DFT results

Compound & Case & Functional & Remark & Result \\
\hline
single Ru adatom on Cu(111) with Al in a quarter of its top layer & - & transition-state theory on r2SCAN+rVV10 & not checked against measurements; functionals disagree on its spin; the added element's arrangement is assumed & rate per path of hopping in the easiest direction (25 °C) 2.9e+10 s⁻¹; rate per path of hopping in the easiest direction (100 °C) 6.9e+10 s⁻¹ \\
TiN(111) with a full monolayer of O at the next-layer N lattice sites and 1/3 ML H bonded to O & pentakis(dimethylamido)tantalum adsorbed, 0.93 nm² cell & r2SCAN+rVV10 & - & change in the cell's dipole moment on adsorption (positive if its positive end points outward) 0.30 e Å; change in work function on adsorption -0.58 eV; zero-point correction to the adsorption energy 0.05 eV; harmonic entropy of adsorption (250 °C, 1 bar) -215 J/(mol K) \\